With r2SCAN, we obtain for a Ga atom (with a share of the trapped electrons; neighbours O at 1.84, 1.97 and 2.02 Å; nearest metal Zn at 2.58 Å; 1.48 Å from the defect) at an O vacancy holding one H (charge -1; as H on metal; the missing O was bonded to 1 In and 2 Ga; nearest metals Ga at 1.5 Å, Zn at 1.6 Å, Zn at 2.3 Å, Ga at 2.5 Å and Ga at 3.0 Å) in amorphous InGaZnO4 (remark: not checked against measurements; a learned potential made the glass; metals trap two of the electrons, and in HSE06 such forms are almost never as stable as charge +1; without the cell's charged background, about 0.2 eV higher per unit of positive charge; with the core hole its sign may differ) an initial-state Ga 1s binding energy relative to the average for gallium in the defect-free film of -0.03 eV and a ΔE_B(Ga 1s, initial state) with respect to the same site in the defect-free cell of -0.10 eV. Calculations on a Ga atom (neighbours O at 1.82, 1.83, 1.88 and 1.96 Å; nearest metal Ga at 3.16 Å; 2.49 Å from the defect) at interstitial H (charge +1; as a hydroxyl; nearest metals Ga at 2.5 Å, Ga at 2.7 Å, Ga at 2.8 Å, Ga at 2.8 Å and Ga at 2.8 Å) in amorphous Ga2O3 with r2SCAN (remark: not checked against measurements; a learned potential made the glass; without the cell's charged background, about 0.2 eV higher per unit of positive charge; with the core hole its sign may differ) yield an initial-state Ga 1s binding energy relative to the average for gallium in the defect-free film of 0.48 eV and a ΔE_B(Ga 1s, initial state) with respect to the same site in the defect-free cell of 0.55 eV. With r2SCAN, we obtain for a Ga atom (neighbours O at 1.75, 1.78 and 1.82 Å; nearest metal Ga at 3.01 Å; 2.43 Å from the defect) at an O vacancy (charge +2; the missing O was bonded to 2 Ga and 2 Zn; nearest metals Ga at 2.2 Å, Ga at 2.4 Å, Zn at 2.5 Å, Zn at 2.7 Å and Ga at 3.0 Å) in amorphous Ga-Zn oxide (Ga:Zn = 5:1) (remark: not checked against measurements; a learned potential made the glass; includes a lasting rearrangement of the glass; without the cell's charged background, about 0.2 eV higher per unit of positive charge; with the core hole its sign may differ) an initial-state Ga 1s binding energy relative to the average for gallium in the defect-free film of 1.27 eV and a ΔE_B(Ga 1s, initial state) with respect to the same site in the defect-free cell of 0.97 eV.